Computed values

Calculations on the reaction Al(OiPr)* + 2 F* → Al vacancy + AlF2(OiPr)(g) at a top Al atom (originally bonded to 3 F and 3 O) on fluorinated α-Al$_{2}$O$_{3}$ (0001) surface with an F coverage of 10.2 nm⁻² (in a rebuilt form of the surface, 1.37 nm² cell) with rev-vdW-DF2//r²SCAN+rVV10 (remark: not checked against measurements; the surface has many rebuilt forms, and lower ones may exist) yield a desorption energy of the etch product of 5.18 eV. With rev-vdW-DF2//r²SCAN+rVV10, we obtain for the reaction SnBr2* + 2 F* → Sn vacancy + SnF2Br2(g) at a top Sn atom (originally bonded to 6 F) on (001) SnF$_{4}$ surface (1.65 nm² cell) (remark: not checked against measurements; a state may be metastable) a desorption energy of the etch product of 2.15 eV. With r²SCAN+rVV10, we obtain for the reaction Ca(NMe2)2* → Ca vacancy + Ca(NMe2)2(g) at a top Ca atom (originally bonded to 7 F) on CaF2(111) (1.52 nm² cell) (remark: not checked against measurements; a state may be metastable) a desorption energy of the etch product of 5.52 eV. With r²SCAN+rVV10, we obtain for the reaction Zr(OiPr)2* + 2 F* → ZrF2(OiPr)2(g) at the added Zr atom (originally bonded to 6 F) on β-ZrF$_{4}$(100) with one ZrF$_{4}$ adunit (1.54 nm² cell) (remark: not checked against measurements; a state may be metastable) a desorption energy of the etch product of 2.80 eV. Calculations on the reaction Mg(THF)2* + 2 F* → Mg vacancy + MgF2(THF)2(g) at a top Mg atom (originally bonded to 5 F) on (110) MgF$_{2}$ surface (1.58 nm² cell) with RPBE//r²SCAN+rVV10 (remark: not checked against measurements; a state may be metastable) yield a desorption energy of the etch product of 2.27 eV. Calculations on the reaction Zn(SMe2)* + 2 Cl* → Zn vacancy + ZnCl2(SMe2)(g) at a top Zn atom (originally bonded to 4 Cl) on δ-ZnCl$_{2}$ (100) slab (1.82 nm² cell) with rev-vdW-DF2//r²SCAN+rVV10 (remark: not checked against measurements) yield a desorption energy of the etch product of 2.15 eV. With HSE06-D3(BJ)//r²SCAN+rVV10, we obtain for the reaction In(NH2)* + 2 F* → In vacancy + InF2(NH2)(g) at a top In atom (originally bonded to 3 O and 3 F) on fluorinated bixbyite In$_{2}$O$_{3}$(111), F areal density 3.4 × 10¹⁴ cm⁻² (1.78 nm² cell) (remark: not checked against measurements) a desorption energy of the etch product of 5.99 eV. With HSE06-D3(BJ)//r²SCAN+rVV10, we obtain for the reaction GaCl3(CO)* + 3 H* (on O) → Ga vacancy holding 3 H + GaCl3(CO)(g) at a top Ga atom (originally bonded to 3 O) on clean β-Ga$_{2}$O$_{3}$(010) (1.37 nm² cell) (remark: not checked against measurements; a state may be metastable; the surface is metastable, as it has a lower form) a desorption energy of the etch product of 3.22 eV. With r²SCAN+rVV10, we obtain for the reaction Co(DME)* + 2 Cl* → CoCl2(DME)(g) (DME = 1,2-dimethoxyethane) at the added Co atom (originally bonded to 4 Cl) on CoCl$_{2}$(10-14) with a single extra CoCl$_{2}$ formula unit (1.49 nm² cell) (remark: not checked against measurements) a desorption energy of the etch product of 1.78 eV. With r²SCAN+rVV10, we obtain for the reaction Zr(OH)4* → Zr vacancy + Zr(OH)4(g) at a top Zr atom (originally bonded to 6 F) on β-ZrF4(100) (1.54 nm² cell) (remark: not checked against measurements) a desorption energy of the etch product of 4.37 eV. With r²SCAN+rVV10, we obtain for the reaction Sc(OiPr)* + 2 F* → Sc vacancy + ScF2(OiPr)(g) at a top Sc atom (originally bonded to 5 F) on ScF$_{3}$(100) at its fivefold site (1.62 nm² cell) (remark: not checked against measurements; includes a rearrangement of the surface; the vacancy's form may be peculiar to r2SCAN+rVV10) a desorption energy of the etch product of 5.67 eV. Calculations on the reaction Sc(hfac)3* + 3 H* (on O) → Sc vacancy holding 3 H + Sc(hfac)3(g) at a top Sc atom (originally bonded to 5 O) on bare bixbyite Sc2O3(111) (1.67 nm² cell) with ωB97M-V//r²SCAN+rVV10 (remark: not checked against measurements; a state may be metastable; crowded by its periodic images; the last uptake includes an O atom's return to its site) yield a desorption energy of the etch product of 5.25 eV. With HSE06-D3(BJ)//r²SCAN+rVV10, we obtain for the reaction Ga(C2H5)2* + F* → Ga vacancy + GaF(C2H5)2(g) at a top Ga atom (originally bonded to 5 F) on GaF$_{3}$(01-12) at its fivefold site (2.01 nm² cell) (remark: not checked against measurements; a state may be metastable) a desorption energy of the etch product of 2.46 eV. With RPBE//r²SCAN+rVV10, we obtain for the reaction Cu(SMe2)* + 2 Cl* → Cu vacancy + CuCl2(SMe2)(g) at a top Cu atom (originally bonded to 4 Cl) on (001) CuCl$_{2}$ surface (1.67 nm² cell) (remark: not checked against measurements; a lower magnetic state may exist; a state may be metastable; its electronic state is in doubt) a desorption energy of the etch product of 0.09 eV. Calculations on the reaction ZrI2* + 2 F* → Zr vacancy + ZrF2I2(g) at a top Zr atom (originally bonded to 6 F; already out on the surface, 6.4 Å from its lattice site) on fluorinated monoclinic ZrO$_{2}$(-111) surface at a F coverage of 18.0 nm⁻² (in a rebuilt form of the surface, 1.33 nm² cell) with r²SCAN+rVV10 (remark: not checked against measurements; a state may be metastable; the surface has many rebuilt forms, and lower ones may exist; the surface is metastable, as it has a lower form) yield a desorption energy of the etch product of 2.44 eV. With rev-vdW-DF2//r²SCAN+rVV10, we obtain for the reaction Mg(tfac)* + Cl* → Mg vacancy + MgCl(tfac)(g) (tfac = trifluoroacetylacetonate) at a top Mg atom (originally bonded to 5 Cl) on (10-14) MgCl$_{2}$ surface (1.56 nm² cell) (remark: not checked against measurements) a desorption energy of the etch product of 2.53 eV. Calculations on the reaction Al(acnac)3* → Al(acnac)3(g) (acnac = 4-iminopent-2-en-2-olate) at the added Al atom (originally bonded to 5 F) on α-AlF$_{3}$(01-12) plus one AlF$_{3}$ unit (1.92 nm² cell) with ωB97M-V//r²SCAN+rVV10 (remark: not checked against measurements; a state may be metastable; crowded by its periodic images) yield a desorption energy of the etch product of 4.55 eV. Calculations on the reaction HfH3* + F* → Hf vacancy + HfH3F(g) at a top Hf atom (originally bonded to 6 F) on HfOF$_{2}$ in amorphous form (1.39 nm² cell) with HSE06-D3(BJ)//r²SCAN+rVV10 (remark: not checked against measurements; one site of one small amorphous model) yield a desorption energy of the etch product of 3.86 eV. Calculations on the reaction W(CO)4* → W(CO)4(g) at the added W atom (originally bonded to 4 W) on W(110) slab with an adatom (1.77 nm² cell) with RPBE//r²SCAN+rVV10 (remark: not checked against measurements; a state may be metastable) yield a desorption energy of the etch product of 4.54 eV. Calculations on the reaction Mo(CO)2* → Mo(CO)2(g) at the added Mo atom (originally bonded to 4 Mo) on Mo(110) slab with an adatom (1.75 nm² cell) with RPBE//r²SCAN+rVV10 (remark: not checked against measurements; a state may be metastable) yield a desorption energy of the etch product of 5.32 eV. Calculations on the reaction Ti(HCOO)* + 3 F* → Ti vacancy + TiF3(HCOO)(g) at a top Ti atom (originally bonded to 4 O and 2 F) on fluorinated anatase TiO$_{2}$(101) at 10.3 F/nm² (1.16 nm² cell) with rev-vdW-DF2//r²SCAN+rVV10 (remark: not checked against measurements) yield a desorption energy of the etch product of 2.87 eV. With rev-vdW-DF2//r²SCAN+rVV10, we obtain for the reaction La(DME)* + 3 Cl* → La vacancy + LaCl3(DME)(g) (DME = 1,2-dimethoxyethane) at a top La atom (originally bonded to 8 Cl) on (10-10) LaCl$_{3}$ surface (1.96 nm² cell) (remark: not checked against measurements) a desorption energy of the etch product of 3.94 eV. Calculations on the reaction Fe(NH3)2* + 2 Cl* → Fe vacancy + FeCl2(NH3)2(g) at a top Fe atom (originally bonded to 5 Cl) on (10-14) FeCl$_{2}$ surface (1.50 nm² cell) with RPBE//r²SCAN+rVV10 (remark: not checked against measurements; includes a rearrangement of the surface; its electronic state is in doubt; the vacancy's form may be peculiar to r2SCAN+rVV10) yield a desorption energy of the etch product of -0.38 eV. With HSE06-D3(BJ)//r²SCAN+rVV10, we obtain for the reaction Fe(HCOO)3* + 3 H* (on O) → Fe vacancy holding 3 H + Fe(HCOO)3(g) at a top Fe atom (originally bonded to 5 O) on bare α-Fe2O3(01-12) (1.35 nm² cell) (remark: not checked against measurements; a state may be metastable; the last uptake includes an O atom's return to its site) a desorption energy of the etch product of 4.33 eV. With rev-vdW-DF2//r²SCAN+rVV10, we obtain for the reaction Mn(PF3)2* + 2 Cl* → Mn vacancy + MnCl2(PF3)2(g) at a top Mn atom (originally bonded to 5 Cl) on (10-14) MnCl$_{2}$ surface (1.58 nm² cell) (remark: not checked against measurements; a state may be metastable) a desorption energy of the etch product of 1.70 eV. Calculations on the reaction Sn(Me2amd)3* + F* → Sn vacancy + SnF(Me2amd)3(g) (Me2amd = N,N'-dimethylacetamidinate) at a top Sn atom (originally bonded to 5 O and 1 F) on rutile-structured SnO$_{2}$(110) after surface fluorination to 9.3 F/nm² (1.29 nm² cell) with r²SCAN+rVV10 (remark: not checked against measurements; a state may be metastable; crowded by its periodic images; sensitive to the slab's thickness) yield a desorption energy of the etch product of 3.58 eV. With ωB97M-V//r²SCAN+rVV10, we obtain for the reaction Hf(CF3COO)* + 3 Cl* → Hf vacancy + HfCl3(CF3COO)(g) at a top Hf atom (originally bonded to 4 O and 3 Cl) on m-HfO$_{2}$(-111) chlorinated to 9.2 Cl per nm² (1.31 nm² cell) (remark: not checked against measurements; includes the strain of a crowded layer; may include a rearrangement of the surface) a desorption energy of the etch product of 2.67 eV. Calculations on the reaction Zn(OH)* + F* → Zn vacancy + ZnF(OH)(g) at a top Zn atom (originally bonded to 5 F) on (110) ZnF$_{2}$ surface (1.65 nm² cell) with rev-vdW-DF2//r²SCAN+rVV10 (remark: not checked against measurements) yield a desorption energy of the etch product of 3.38 eV. With RPBE//r²SCAN+rVV10, we obtain for the reaction Pd(OCH3)* + Cl* → Pd vacancy + PdCl(OCH3)(g) at a top Pd atom (originally bonded to 4 Cl) on α-PdCl2(110) (1.55 nm² cell) (remark: not checked against measurements) a desorption energy of the etch product of 2.07 eV. Calculations on the reaction CdI2* → Cd vacancy + CdI2(g) at a top Cd atom (originally bonded to 7 F) on (111) CdF$_{2}$ surface (1.50 nm² cell) with HSE06-D3(BJ)//r²SCAN+rVV10 (remark: not checked against measurements; a state may be metastable) yield a desorption energy of the etch product of 4.28 eV. Calculations on the reaction CaCl2(py)* + 2 H* (on O) → Ca vacancy holding 2 H + CaCl2(py)(g) (py = pyridine) at a top Ca atom (originally bonded to 5 O) on bare (100) facet of CaO (1.37 nm² cell) with ωB97M-V//r²SCAN+rVV10 (remark: not checked against measurements; a state may be metastable) yield a desorption energy of the etch product of 4.24 eV. With ωB97M-V//r²SCAN+rVV10, we obtain for the reaction Cu(CO)* + Br* → Cu vacancy + CuBr(CO)(g) at a top Cu atom (originally bonded to 3 Br) on CuBr(110) (1.78 nm² cell) (remark: not checked against measurements; the whole slab distorted, so it may not be the real surface) a desorption energy of the etch product of 1.94 eV.